Calculated properties

tetragonal PdCu₄Zn₁₅ (P4/mmm) / r2SCAN meta-GGA / occupation n_4d per Pd atom 9.6 / Pd 4d-band center vs. EF (occupied states) -3.68 eV / occupation n_3d per Cu atom 9.8 / Cu 3d-band center vs. EF (occupied states) -3.67 eV / occupation n_3d per Zn atom 10 / Zn 3d-band center vs. EF (occupied states) -8.02 eV